{"compound": "Se2S", "space_group": "C2", "method": "r2SCAN + spin-orbit coupling", "intrinsic Seebeck coefficient at 900 K [μV K⁻¹]": 116}
{"compound": "WMo2Se6", "space_group": "P3m1", "method": "r2SCAN + spin-orbit coupling", "remark": "The undoped crystal's own electrons and holes change the coefficient by 10 μV/K or more up to 10¹⁸ per cm³ at 900 K, and the second set's often at heavier doping and lower temperature too. Those values hang on the gap, and on giving electrons and holes the same relaxation time. r2SCAN usually makes a gap too narrow. HSE06 gives these bands a gap of 1.31 eV", "thermoelectric power of the undoped crystal parallel to the a axis at 600 K [μV K⁻¹]": 39, "thermoelectric power of the undoped crystal parallel to the a axis at 900 K [μV K⁻¹]": 23}
{"compound": "Ag2BeSiTe4", "space_group": "I-4", "method": "r2SCAN + spin-orbit coupling", "intrinsic Seebeck coefficient at 600 K [μV K⁻¹]": -82, "intrinsic Seebeck coefficient at 900 K [μV K⁻¹]": -6}
{"compound": "Sc2Pt3Si2", "space_group": "Pbam", "method": "r2SCAN + spin-orbit coupling", "remark": "The undoped crystal's own electrons and holes change the coefficient by 10 μV/K or more up to 10²¹ per cm³ at 300 K, up to 10²¹ at 600 K and up to 10²¹ at 900 K, and the second set's often at heavier doping and lower temperature too. Those values hang on the overlap, and on giving electrons and holes the same relaxation time. HSE06 gives these bands no gap", "intrinsic Seebeck coefficient at 300 K [μV K⁻¹]": 10, "intrinsic Seebeck coefficient at 600 K [μV K⁻¹]": 12, "intrinsic Seebeck coefficient at 900 K [μV K⁻¹]": 10}
{"compound": "SrCuBi", "space_group": "P63/mmc", "method": "r2SCAN + spin-orbit coupling", "remark": "The undoped crystal's own electrons and holes change the coefficient by 10 μV/K or more up to 10¹⁹ per cm³ at 300 K, up to 10²⁰ at 600 K and up to 10²⁰ at 900 K, and the second set's often at heavier doping and lower temperature too. Those values, of which some even have their sign reversed, hang on the overlap, and on giving electrons and holes the same relaxation time. r2SCAN can close a real gap", "intrinsic Seebeck coefficient at 300 K [μV K⁻¹]": -29, "intrinsic Seebeck coefficient at 600 K [μV K⁻¹]": -23, "intrinsic Seebeck coefficient at 900 K [μV K⁻¹]": -21}
{"compound": "NiSi3P4", "space_group": "I-42m", "method": "r2SCAN + spin-orbit coupling", "remark": "The undoped crystal's own electrons and holes change the coefficient by 10 μV/K or more up to 10¹⁹ per cm³ at 600 K and up to 10²⁰ at 900 K, and the second set's often at heavier doping and lower temperature too. Those values hang on the gap, and on giving electrons and holes the same relaxation time. r2SCAN usually makes a gap too narrow. HSE06 gives these bands a gap of 0.90 eV", "intrinsic Seebeck coefficient at 300 K [μV K⁻¹]": 135, "intrinsic Seebeck coefficient at 600 K [μV K⁻¹]": 46, "intrinsic Seebeck coefficient at 900 K [μV K⁻¹]": 11}
{"compound": "SrMg3Si2", "space_group": "C2/m", "method": "HSE06 + spin-orbit coupling", "intrinsic Seebeck coefficient along the least conductive principal axis at 300 K [μV K⁻¹]": 32, "intrinsic Seebeck coefficient along the least conductive principal axis at 600 K [μV K⁻¹]": 53, "intrinsic Seebeck coefficient along the least conductive principal axis at 900 K [μV K⁻¹]": 71}
{"compound": "SbTeI", "space_group": "C2/m", "method": "r2SCAN + spin-orbit coupling", "remark": "The undoped crystal's own electrons and holes change the coefficient by 10 μV/K or more up to 10¹⁹ per cm³ at 900 K, and the second set's often at heavier doping and lower temperature too. Those values hang on the gap, and on giving electrons and holes the same relaxation time. r2SCAN usually makes a gap too narrow. HSE06 gives these bands a gap of 1.04 eV", "intrinsic Seebeck coefficient at 600 K [μV K⁻¹]": -421, "intrinsic Seebeck coefficient at 900 K [μV K⁻¹]": -271}